Simulation summary

r2SCAN+rVV10 gives KCmCl$_4$ (#2) a centroid of the occupied Cl 3p PDOS (E$_{VBM}$ = 0) of -1.33 eV.
r²SCAN predicts that the potassium palladium neptunium sulfide K$_2$Pd$_3$NpS$_6$ (#69) has a centroid of the occupied Np 5f PDOS (E$_{VBM}$ = 0) of -0.70 eV, a 3p-projected electron count per S site in the occupied bands of 4.6 and a centroid of the occupied S 3p PDOS (E$_{VBM}$ = 0) of -2.54 eV.
r2SCAN+rVV10 gives Ba2InSbSe5 (Cmc21) a centroid of the occupied Sb 5s PDOS (E$_{VBM}$ = 0) of -8.08 eV, a 5p-projected electron count per Sb site in the occupied bands of 2.4, a 4p-projected electron count per Se site in the occupied bands of 4.9 and a centroid of the occupied Se 4p PDOS (E$_{VBM}$ = 0) of -2.12 eV.
r2SCAN+rVV10 predicts that RbLuZnSe3 (Cmcm) has a centroid of the occupied Zn 3d PDOS (E$_{VBM}$ = 0) of -6.56 eV, a 4p-projected electron count per Se site in the occupied bands of 4.9 and a centroid of the occupied Se 4p PDOS (E$_{VBM}$ = 0) of -1.98 eV.
r2SCAN+rVV10 predicts that the potassium gallium arsenide K$_2$Ga$_2$As$_3$ (#14) has a centroid of the occupied As 4s PDOS (E$_{VBM}$ = 0) of -9.97 eV, a 4p-projected electron count per As site in the occupied bands of 3.9 and a centroid of the occupied As 4p PDOS (E$_{VBM}$ = 0) of -2.05 eV.
r²SCAN predicts that CdSbS$_2$Br (#12) has a centroid of the occupied S 3p PDOS (E$_{VBM}$ = 0) of -2.47 eV, a 4p-projected electron count per Br site in the occupied bands of 5.6 and a centroid of the occupied Br 4p PDOS (E$_{VBM}$ = 0) of -1.83 eV.
r²SCAN predicts that GeV$_4$Te$_4$S$_4$ (#216) has a centroid of the occupied Te 5s PDOS (E$_{VBM}$ = 0) of -11.29 eV, a 5p-projected electron count per Te site in the occupied bands of 4.3, a centroid of the occupied Te 5p PDOS (E$_{VBM}$ = 0) of -2.83 eV, a 3p-projected electron count per S site in the occupied bands of 4.5 and a centroid of the occupied S 3p PDOS (E$_{VBM}$ = 0) of -3.39 eV.
r2SCAN+rVV10 predicts that the strontium tin bismuth arsenide Sr$_2$SnBiAs (#11) has a centroid of the occupied Bi 6p PDOS (E$_{VBM}$ = 0) of -1.90 eV, a 4s-projected electron count per As site in the occupied bands of 1.7, a centroid of the occupied As 4s PDOS (E$_{VBM}$ = 0) of -10.05 eV, a 4p-projected electron count per As site in the occupied bands of 4.6 and a centroid of the occupied As 4p PDOS (E$_{VBM}$ = 0) of -1.79 eV.
r2SCAN+rVV10 gives CsThTe$_2$Br (#11) a centroid of the occupied Te 5s PDOS (E$_{VBM}$ = 0) of -9.70 eV, a 5p-projected electron count per Te site in the occupied bands of 4.6, a centroid of the occupied Te 5p PDOS (E$_{VBM}$ = 0) of -1.20 eV, a 4p-projected electron count per Br site in the occupied bands of 5.4 and a centroid of the occupied Br 4p PDOS (E$_{VBM}$ = 0) of -2.64 eV.
r2SCAN+rVV10 gives the rubidium barium neptunium sulfide Rb$_3$Ba$_2$NpS$_6$ (#12) a centroid of the occupied Np 5f PDOS (E$_{VBM}$ = 0) of -1.03 eV, a 3p-projected electron count per S site in the occupied bands of 5.0 and a centroid of the occupied S 3p PDOS (E$_{VBM}$ = 0) of -1.53 eV.
r2SCAN+U predicts that the potassium copper plutonium bromide KCuPuBr$_5$ (#15) has a centroid of the occupied Pu 5f PDOS (E$_{VBM}$ = 0) of -1.43 eV, a 4p-projected electron count per Br site in the occupied bands of 5.4 and a centroid of the occupied Br 4p PDOS (E$_{VBM}$ = 0) of -3.13 eV.
r2SCAN+rVV10 predicts that Cl6RuTl2 (I4/mmm) has a centroid of the occupied Cl 3p PDOS (E$_{VBM}$ = 0) of -2.90 eV.
r2SCAN+rVV10 gives Cs$_5$AsSe$_4$Cl$_2$ (#38) a centroid of the occupied Se 4p PDOS (E$_{VBM}$ = 0) of -1.19 eV, a 3p-projected electron count per Cl site in the occupied bands of 5.8 and a centroid of the occupied Cl 3p PDOS (E$_{VBM}$ = 0) of -2.36 eV.
r2SCAN+rVV10 gives the cesium rubidium yttrium iodide CsRb$_2$YI$_6$ (#146) a centroid of the occupied I 5p PDOS (E$_{VBM}$ = 0) of -0.80 eV.
r2SCAN+U gives the cesium neptunium chloride Cs$_3$NpCl$_8$ (#9) a centroid of the occupied Cl 3p PDOS (E$_{VBM}$ = 0) of -1.49 eV.
r2SCAN+rVV10 predicts that elpasolite Cs$_2$NaLuCl$_6$ has a centroid of the occupied Cl 3p PDOS (E$_{VBM}$ = 0) of -1.04 eV.
r2SCAN+rVV10 gives SnHSe$_2$ (#6) a centroid of the occupied Se 4p PDOS (E$_{VBM}$ = 0) of -3.13 eV.
r2SCAN+rVV10 gives SrBi2Te4 (Cmcm) a centroid of the occupied Te 5p PDOS (E$_{VBM}$ = 0) of -1.80 eV.
r2SCAN+rVV10 predicts that Rb2Ag2PaSe4 (C2/m) has a centroid of the occupied Pa 5f PDOS (E$_{VBM}$ = 0) of -0.93 eV, a 4p-projected electron count per Se site in the occupied bands of 4.8 and a centroid of the occupied Se 4p PDOS (E$_{VBM}$ = 0) of -3.13 eV.
r²SCAN predicts that the barium palladium scandium selenide BaPdSc$_2$Se$_4$ (#63) has a centroid of the occupied Se 4p PDOS (E$_{VBM}$ = 0) of -3.47 eV.
r2SCAN+rVV10 predicts that KTlGeTe$_3$ (#2) has a centroid of the occupied Ge 4s PDOS (E$_{VBM}$ = 0) of -9.23 eV, a 4p-projected electron count per Ge site in the occupied bands of 2.5, a 5s-projected electron count per Te site in the occupied bands of 1.8, a centroid of the occupied Te 5s PDOS (E$_{VBM}$ = 0) of -10.55 eV, a 5p-projected electron count per Te site in the occupied bands of 4.4 and a centroid of the occupied Te 5p PDOS (E$_{VBM}$ = 0) of -1.95 eV.
r2SCAN+rVV10 gives Rb3As2Br6Cl3 (P-3m1) a centroid of the occupied Br 4p PDOS (E$_{VBM}$ = 0) of -2.11 eV, a 3p-projected electron count per Cl site in the occupied bands of 5.5 and a centroid of the occupied Cl 3p PDOS (E$_{VBM}$ = 0) of -2.20 eV.
r²SCAN predicts that CmCd3P3 (P63/mmc) has a centroid of the occupied P 3p PDOS (E$_{VBM}$ = 0) of -2.73 eV.
r2SCAN+rVV10 gives MgSnSb2 (I-42d) a centroid of the occupied Sb 5p PDOS (E$_{VBM}$ = 0) of -2.06 eV.